Calculations on a surface O atom (bonded to 3 Zr, and to Mg of the adsorbate; 0.8 Å below the adsorbate-free surface's top heavy atom) beside intact adsorbed MgCp2 on hydroxylated monoclinic ZrO2(-111), with 4.5 bridging OH per nm² (coverage 0.75 per nm²) with r2SCAN+rVV10 (remark: partly dissociated, with a bond stretched by over 18%; a bond of the surface opens) yield a shortest bond length O-Zr of 2.21 Å, a longest bond length O-Zr of 2.27 Å and a bond length O-Mg (to the adsorbate) of 2.10 Å.